[LDA] Al2Bi2Sr (space group P6_3/mmc): calculated bandgap energy = 0.0 eV